First-principles data

rev-vdW-DF2 run on the reaction IrF2* → IrF* + F* on Ir(100) (remark: this method missed its lab check) finished: activation barrier from the adsorbed reactant = 0.12 eV
optB88-vdW//rev-vdW-DF2 run on reaction SiH3N(CH3)2* → N(CH3)2* + SiH3* on Co/Si-terminated CoSi(100) precovered with 3.2 Me-amd per nm², 1.56 nm² cell, Me-amd: N,N'-dimethylacetamidinate (remark: the same calculation in rev-vdW-DF2 missed its lab check on clean surfaces' barriers; it may split as it lands; the layer has a lower arrangement that the search missed; only an estimate, as no saddle converged) finished: activation barrier from the adsorbed reactant = 1.81 eV
RPBE//rev-vdW-DF2 run on reaction Rh(acac)(cod)* → Rh(cyclo[CCH2CH2CHCHCH2CH2CH])(acac)* + H* on Rh(211) precovered with 11.2 H per nm², 1.78 nm² cell, acac: acetylacetonate, cod: 1,5-cyclooctadiene (remark: the reactant is unbound in this method, so this means little; the top lies below the separated reactants or products) finished: activation barrier from the adsorbed reactant = -0.25 eV
r2SCAN+rVV10//rev-vdW-DF2 run on COH* dissociation into OH* and C* on the Al/Ru-terminated RuAl(110) surface (remark: the same calculation in rev-vdW-DF2 missed its lab check; the slab's lower magnetic state isn't used) finished: activation barrier from the adsorbed reactant = 0.93 eV
r2SCAN+rVV10//rev-vdW-DF2 run on reaction Ni(dmap)2* → Ni(CH3N(CH3)CH2C(CH3)O)(dmap)* + H* on Ni/Si-terminated NiSi(111) precovered with 7.8 Ni per nm², 1.54 nm² cell, dmap: 1-dimethylamino-2-propoxide (remark: the same calculation in rev-vdW-DF2 missed its lab check on clean surfaces' barriers; the barrier may be too high, as the path starts above the reactants' lowest state) finished: activation barrier from the adsorbed reactant = 1.16 eV, energy of the transition state relative to the gas-phase reactant = -2.47 eV
optB88-vdW//rev-vdW-DF2 run on the reaction SiBrCl3* → SiBrCl2* + Cl* on Si/Ti-terminated C54-TiSi2(131) (axes a < b < c) (remark: the same calculation in rev-vdW-DF2 missed its lab check) finished: activation barrier from the adsorbed reactant = 0.02 eV, energy of the transition state relative to the gas-phase reactant = -1.01 eV
rev-vdW-DF2 run on the reaction SiH(CH3)3* → Si(CH3)3* + H* on Ru(0001) precovered with 11.8 F per nm², 1.02 nm² cell (remark: this method missed its lab check on clean surfaces' barriers; the barrier may be too high, as the path starts above the reactants' lowest state) finished: activation barrier from the adsorbed reactant = 1.08 eV
RPBE//rev-vdW-DF2 run on the reaction Ta(CH3)3Cl2* → Ta(CH2)(CH3)2Cl2* + H* on Si-terminated TaSi2(10-12) precovered with 13.8 H per nm², 1.53 nm² cell (remark: the surface itself rearranges; the reactant is unbound in this method, so this means little) finished: activation barrier from the adsorbed reactant = 2.28 eV
r2SCAN+rVV10//rev-vdW-DF2 run on CHCCHCHC* dissociation into CCHCHC* and CH* on Pt(111) (remark: the same calculation in rev-vdW-DF2 missed its lab check; the saddle has no imaginary mode on a rigid slab) finished: activation barrier from the adsorbed reactant = 1.27 eV
optB88-vdW//rev-vdW-DF2 run on decomposition of adsorbed SiHCH3 to adsorbed SiCH3 and adsorbed H on silicon-terminated HfSi(210) (indexed with b < c < a) (remark: the same calculation in rev-vdW-DF2 missed its lab check) finished: activation barrier from the adsorbed reactant = 0.62 eV
r2SCAN+rVV10//rev-vdW-DF2 run on the reaction CCCC(C)O* → CCCCC* + O* on Al/Cu-terminated η2-CuAl(001) (axes b < c < a) (remark: the same calculation in rev-vdW-DF2 missed its lab check; the surface itself rearranges) finished: activation barrier from the adsorbed reactant = 1.20 eV
rev-vdW-DF2 run on reaction AlH3(N(CH3)3)* → AlH3* + N(CH3)3* on Al/Rh-terminated RhAl(110) precovered with 5.9 Cl per nm², A = 1.01 nm² (remark: this method missed its lab check on clean surfaces' barriers; the layer rearranges into a higher form than its reference, and a lower one may exist; the barrier may be too high, as the path starts above the reactants' lowest state; only an estimate, as no saddle converged) finished: activation barrier from the adsorbed reactant = 1.11 eV
rev-vdW-DF2 run on the reaction CHNH2* → CHNH* + H* on Al-terminated Ni2Al3(10-11) (remark: this method missed its lab check) finished: activation barrier from the adsorbed reactant = 1.05 eV
optB88-vdW//rev-vdW-DF2 run on reaction AlH3(N(CH3)3)* → AlH3* + N(CH3)3* on Al-terminated D023-ZrAl3(110) (remark: the same calculation in rev-vdW-DF2 missed its lab check) finished: activation barrier from the adsorbed reactant = 0.71 eV, energy of the transition state relative to the gas-phase reactant = -0.95 eV
RPBE//rev-vdW-DF2 run on reaction Ni(CH2CHCH2)2* → Ni(CH2CHCH2)* + CH2CHCH2* on Ni-terminated δ-Ni2Si(100) (axes b < a < c) precovered with 4.8 I per nm², A = 1.05 nm² (remark: close to its periodic image, so may depend on the cell's size; the layer rearranges into a higher form than its reference, and a lower one may exist; the reactant is unbound in this method, so this means little) finished: activation barrier from the adsorbed reactant = 0.78 eV
r2SCAN+rVV10//rev-vdW-DF2 run on the reaction ScBr3* → ScBr2* + Br* on Al/Sc-terminated Al3Sc(111) precovered with 5.2 C2H5 per nm², 1.16 nm² cell (remark: the same calculation in rev-vdW-DF2 missed its lab check on clean surfaces' barriers; the layer rearranges into a higher form than its reference, and a lower one may exist; getting through the layer probably has a higher barrier) finished: activation barrier from the adsorbed reactant = 0.84 eV, energy of the transition state relative to the gas-phase reactant = -0.63 eV